Q: What does DFT-PBEsol give for YPt2Ge2 (P4/nmm, no. 129)?
A: The density is 11.44 g/cm³, the mean distance to the nearest neighbour is 2.602 Å, the lattice constant a is 4.219 Å, the lattice constant c is 10.19 Å and the mean distance from the Y site to its 16 nearest neighbours is 3.261 Å.

Task: estimate the DFT (r2SCAN) result for TaNiSi2 (Cmcm, no. 63).
Answer: density 9.011 g/cm³, mean distance to the nearest neighbour 2.309 Å, lattice constant a 3.457 Å, lattice constant b 16.86 Å, lattice constant c 3.741 Å and mean distance from the Ta site to its 14 nearest neighbours 2.911 Å

Task: estimate the hybrid DFT (HSE06) result for TlInMnSnI6 (R3, no. 146).
Answer: density 5.006 g/cm³, mean distance to the nearest neighbour 3.068 Å, lattice constant a 8.375 Å, lattice constant c 20.55 Å and mean distance from the In site to its 6 nearest neighbours 3.527 Å

Q: What does DFT (r2SCAN) give for Ta2Pd (I4/mcm)?
A: The density is 14.95 g/cm³, the mean distance to the nearest neighbour is 2.672 Å, the lattice constant a is 6.397 Å, the lattice constant c is 5.085 Å and the mean distance from the Pd site to its 10 nearest neighbours is 2.698 Å.

Task: estimate the DFT (r2SCAN) result for RhAuCd2In2 (P4/mmm, no. 123).
Answer: density 9.412 g/cm³ and mean distance to the nearest neighbour 2.744 Å

Q: What does DFT-PBEsol give for V2CrP6 (P6/mmm, no. 191)?
A: The density is 5.054 g/cm³, the mean distance to the nearest neighbour is 2.398 Å, the lattice constant a is 7.330 Å, the lattice constant c is 2.398 Å and the mean distance from the P site to its 3 nearest neighbours is 2.413 Å.

Q: What does DFT (r2SCAN) give for RuNi3Rh3Al (R3m, no. 160)?
A: The density is 10.16 g/cm³, the mean distance to the nearest neighbour is 2.450 Å, the lattice constant a is 4.127 Å, the lattice constant c is 20.36 Å and the mean distance from the Rh site to its 14 nearest neighbours is 2.702 Å.

Task: estimate the DFT (r2SCAN) result for Y3Ni2Hg3 (P-62m, no. 189).
Answer: density 9.569 g/cm³, mean distance to the nearest neighbour 2.851 Å, lattice constant a 7.352 Å, lattice constant c 3.655 Å and mean distance from the Hg site to its 10 nearest neighbours 3.097 Å

Task: estimate the DFT-PBEsol result for AgRu (Pm-3m, no. 221).
Answer: density 11.62 g/cm³, mean distance to the nearest neighbour 2.687 Å, lattice constant a 3.103 Å and shortest distance from Ru to another atom 2.687 Å

Task: estimate the r²SCAN+D3(BJ) result for TaSn2S6 (C2/m).
Answer: density 5.043 g/cm³, mean distance to the nearest neighbour 2.499 Å, lattice constant a 13.40 Å, lattice constant b 3.552 Å, lattice constant c 8.685 Å and β of the conventional cell 103.3 °

Q: What does DFT-PBEsol give for K2SrZn2S4 (C2/m)?
A: The density is 3.162 g/cm³, the mean distance to the nearest neighbour is 2.585 Å, the lattice constant a is 15.55 Å, the lattice constant b is 3.985 Å, the lattice constant c is 7.828 Å and the β of the conventional cell is 113.1 °.

Task: estimate the DFT (r2SCAN) result for LuYAsSb (R3m).
Answer: density 7.283 g/cm³, mean distance to the nearest neighbour 2.927 Å, lattice constant a 4.188 Å, lattice constant c 20.74 Å and mean distance from the Lu site to its 6 nearest neighbours 2.949 Å

Task: estimate the r²SCAN+rVV10 result for MgSn2Cl6 (C2/m).
Answer: density 3.322 g/cm³, mean distance to the nearest neighbour 2.576 Å, lattice constant a 15.97 Å, lattice constant b 3.883 Å, lattice constant c 7.650 Å and β of the conventional cell 90.92 °

Q: What does DFT (r2SCAN) give for Ta3SnC4 (Pm, no. 6)?
A: The density is 10.62 g/cm³, the mean distance to the nearest neighbour is 1.911 Å, the lattice constant a is 4.733 Å, the lattice constant b is 2.870 Å, the lattice constant c is 8.280 Å and the β of the conventional cell is 99.48 °.

Task: estimate the DFT (r2SCAN) result for La2Ti2HfZrPt4 (C222).
Answer: density 10.71 g/cm³, mean distance to the nearest neighbour 2.794 Å, lattice constant a 6.388 Å, lattice constant b 10.81 Å, lattice constant c 6.396 Å and mean distance from the Ti site to its 4 nearest neighbours 2.633 Å

Q: What does DFT (r2SCAN) give for TaV3Pd4 (Amm2, no. 38)?
A: The density is 10.68 g/cm³ and the mean distance to the nearest neighbour is 2.600 Å.

Q: What does DFT (r2SCAN) give for Au3BiO6 (Cmmm)?
A: The density is 10.71 g/cm³, the mean distance to the nearest neighbour is 2.069 Å, the lattice constant a is 7.204 Å, the lattice constant b is 10.48 Å, the lattice constant c is 3.679 Å and the mean distance from the Au site to its first shell of neighbours is 2.143 Å.

Q: What does DFT (r2SCAN) give for MnTiBr6 (R-3, no. 148)?
A: The density is 4.446 g/cm³, the mean distance to the nearest neighbour is 2.540 Å, the lattice constant a is 6.523 Å, the lattice constant c is 17.70 Å and the mean distance from the Br site to its 2 nearest neighbours is 2.598 Å.

Q: What does DFT (r2SCAN) give for Mn4BC (P4/mbm, no. 127)?
A: The density is 7.966 g/cm³, the mean distance to the nearest neighbour is 2.016 Å, the lattice constant a is 4.967 Å, the lattice constant c is 8.198 Å and the mean distance from the Mn site to its first shell of neighbours is 2.372 Å.

Task: estimate the DFT (r2SCAN) result for Ag2Al3 (P-3m1, no. 164).
Answer: density 5.586 g/cm³, mean distance to the nearest neighbour 2.584 Å, lattice constant a 4.355 Å, lattice constant c 5.368 Å and mean distance from the Ag site to its 8 nearest neighbours 2.685 Å

Q: What does r²SCAN+rVV10 give for ZnHg2S2Se (C2)?
A: The density is 7.380 g/cm³, the mean distance to the nearest neighbour is 2.397 Å, the lattice constant a is 6.508 Å, the lattice constant b is 4.445 Å, the lattice constant c is 9.528 Å and the β of the conventional cell is 95.51 °.

Task: estimate the hybrid DFT (HSE06) result for PbTl2MoWO8 (R3m, no. 160).
Answer: density 7.133 g/cm³, mean distance to the nearest neighbour 1.959 Å, lattice constant a 6.172 Å, lattice constant c 21.67 Å and mean distance from the Pb site to its 6 nearest neighbours 2.621 Å

Q: What does DFT (r2SCAN) give for In7NSb6 (R3m)?
A: The density is 5.672 g/cm³, the mean distance to the nearest neighbour is 2.692 Å, the lattice constant a is 4.505 Å, the lattice constant c is 77.37 Å and the mean distance from the Sb site to its 4 nearest neighbours is 2.808 Å.

Task: estimate the DFT (r2SCAN) result for Sr3Fe2O4F2 (I4/mmm, no. 139).
Answer: density 5.165 g/cm³, mean distance to the nearest neighbour 2.209 Å, lattice constant a 3.933 Å, lattice constant c 19.81 Å and mean distance from the F site to its 14 nearest neighbours 3.011 Å